DFT results

We ran HSE06 on substitutional N on the S site of freestanding single-layer Janus WSSe (2H phase) (remark: not checked against measurements) and found that its neutral formation energy from N<sub>2</sub> gas and α-S is 2.14 eV. When Pb on Sn's site in free-standing monolayer 1T-SnS2 is calculated with HSE06 (remark: a lower bound, as the guest's own compounds aren't counted; not checked against measurements), the defect formation energy in the neutral charge state, Sn-rich limit, bulk fcc Pb as the Pb reservoir is 1.47 eV and the defect formation energy in the neutral charge state, S-rich limit, bulk fcc Pb as the Pb reservoir is 0.11 eV. We ran r2SCAN+rVV10 on atomic sulfur adsorbed on suspended monolayer 2H-WS<sub>2</sub> subjected to 2% equibiaxial tension (remark: not checked against measurements) and found that its E<sub>form</sub> of the neutral defect relative to bulk α-S is 1.18 eV, its formation energy at q = 0 under tungsten-rich conditions is 2.43 eV and its formation energy at q = 0 under sulfur-rich conditions is 1.18 eV. When Y_Mo–V_S complex in free-standing monolayer 2H-MoS<sub>2</sub> is calculated with r2SCAN+rVV10 (remark: a lower bound, as the guest's own compounds aren't counted; not checked against measurements), the E<sub>f</sub>(q = 0), Mo-rich, μ_Y = μ(hcp Y) is 1.76 eV and the E<sub>f</sub>(q = 0), S-rich, μ_Y = μ(hcp Y) is 0.37 eV. When an adatom of Sn on free-standing monolayer SnO is calculated with r2SCAN+rVV10 (remark: not checked against measurements), the E<sub>form</sub> of the neutral defect relative to bulk α-Sn is 1.98 eV, the formation energy at q = 0 under tin-rich conditions is 1.98 eV and the formation energy at q = 0 under oxygen-rich conditions is 4.61 eV. When O2 on Se's site in free-standing monolayer 1T-PtSe2 is calculated with rev-vdW-DF2 (remark: depends on the cell's size; a lower bound, as the guest's own compounds aren't counted; not checked against measurements), the formation energy of the neutral defect under Pt-rich conditions, with μ_O referenced to O<sub>2</sub> gas is -1.01 eV and the formation energy of the neutral defect under Se-rich conditions, with μ_O referenced to O<sub>2</sub> gas is -0.57 eV. When 2H-MoSe<sub>2</sub> (monolayer, free-standing), defect: V_Mo is calculated with rev-vdW-DF2 (remark: not checked against measurements), the neutral defect formation energy referenced to bcc Mo is 5.86 eV, the formation energy at q = 0 under molybdenum-rich conditions is 5.86 eV and the formation energy at q = 0 under selenium-rich conditions is 4.02 eV. We ran r2SCAN+rVV10 on bismuth atom replacing sulfur in a free-standing 1T-HfS<sub>2</sub> monolayer (remark: a lower bound, as the guest's own compounds aren't counted; not checked against measurements) and found that its neutral defect formation energy under Hf-rich conditions, with μ_Bi referenced to solid Bi is 1.10 eV and its neutral defect formation energy under S-rich conditions, with μ_Bi referenced to solid Bi is 3.71 eV. When Sb on In's site beside a vacancy of Se in free-standing monolayer InSe is calculated with rev-vdW-DF2 (remark: not checked against measurements), the formation energy when neutral (from solid Sb, solid In and solid Se) is 2.87 eV. We ran r2SCAN+rVV10 on Re substituting for W in free-standing monolayer WSi<sub>2</sub>N<sub>4</sub> (remark: depends on the cell's size; not checked against measurements) and found that its zero-charge defect formation energy, elemental metal reservoirs hcp Re and bcc W is 2.61 eV. We ran HSE06 on substitutional Fe on the Se site in freestanding 2H-WSe<sub>2</sub> monolayer (remark: a hybrid suits the metal reservoir poorly; not checked against measurements) and found that its formation energy when neutral (from bcc Fe and solid Se) is 3.51 eV. We ran r2SCAN+rVV10 on substitutional I on the Te site in freestanding 2H-MoTe<sub>2</sub> monolayer (remark: a lower bound, as the guest's own compounds aren't counted; not checked against measurements) and found that its neutral defect formation energy under Mo-rich conditions, with μ_I referenced to solid I is 0.84 eV and its neutral defect formation energy under Te-rich conditions, with μ_I referenced to solid I is 1.17 eV. When H on N's site in free-standing monolayer h-BN is calculated with HSE06 (remark: depends on the cell's size; not checked against measurements), the formation energy when neutral (from H2 gas and N2 gas) is 6.18 eV. When Cl on N's site in free-standing monolayer ZrNCl (β) is calculated with HSE06 (remark: depends on the cell's size; the same atoms are lower as another defect; not checked against measurements), the formation energy when neutral (from Cl2 gas and N2 gas) is 3.78 eV. When Mo on Se's site in free-standing monolayer MoSSe (Janus 2H) is calculated with HSE06 (remark: not checked against measurements), the formation energy when neutral (from bcc Mo and solid Se) is 4.68 eV.